Within r2SCAN, Al5Cu4Ni in No. 123 is found to have a heat of formation of -0.30 eV/atom.
Within r2SCAN, a (11-20)-oriented surface of AgCl5Na4 in No. 166 (t_film = 4.0 Å) (remark: doubtful: it includes the strain energy of another functional's geometry) is found to have a surface energy of 0.34 J m-2.
A neutral vacant Cu site (VCu) (next to 4 Ag and 8 Cu) in AgCu3 in No. 123 (32 atoms per supercell) was studied in r2SCAN, where its mean radial shift ⟨Δr⟩ of the defect's first neighbours (negative if inward) equals -0.025 Å and its maximum host-atom displacement equals 0.073 Å.
Within HSE06+D3, a free-standing 2D crystal of HfSe3TeZr in No. 12 (layer count 1) is found to have a theoretical bandgap of 0.65 eV.
Within HSE06, the (100) surface of SrMgZn2F8 in Cmmm (10.1 Å film) is found to have a nearest-neighbor distance averaged over all atoms of 2.017 Å, an extent of the slab's atomic coordinates along the surface normal of 9.407 Å and a minimum distance between any two atoms of 1.874 Å.
Within HSE06, the (110) surface of Ag2HgGeS2Te2 in Fmm2 (6.0 Å film) is found to have a theoretical Eg (direct) of 2.135 eV.
Within MS-B86bl, a neutral vacant Se site (VSe) in CdMgSeTe in No. 9 (relative to the pure elements, supercell of 32 atoms) (remark: doubtful: it includes the strain energy of another functional's geometry) is found to have a defect formation energy of 3.15 eV.
Within EAM (force field), Ag2Cu2Ni7Pd in No. 1 is found to have a V/N of 12.7 A^3/atom.
A F-for-O substitution (FO) (3-fold site) in MgO8S2Sr in No. 148 (substitution level 1/24) was studied in r2SCAN, where its total spin magnetic moment of the cell equals 1 μB and its largest local spin magnetic moment μ_spin equals 0.165 μB.
Within RS-DDH, a neutral vacant I site (VI) (4-fold site) in AgI6Na2Y in No. 146 (30 atoms per supercell) is found to have a theoretical largest eigenvalue gap in the neighborhood of the Fermi level of 1.910 eV, a theoretical HOMO-LUMO gap of 1.880 eV, a total spin magnetic moment of the cell of 1 μB and a largest local spin magnetic moment μ_spin of 0.268 μB.
Cu2AlGaSe2Te2 in C2 was studied in HSE06, where its Debye temperature ΘD from the average sound velocity equals 255.1 K.
Neutral antisite Sc on the Sb sublattice (ScSb) in K2SbScTe4 in No. 10 (32 atoms per supercell) was studied in DD-r2SCANH, where its theoretical largest eigenvalue gap in the neighborhood of the Fermi level equals 2.053 eV and its theoretical HOMO-LUMO gap equals 2.053 eV.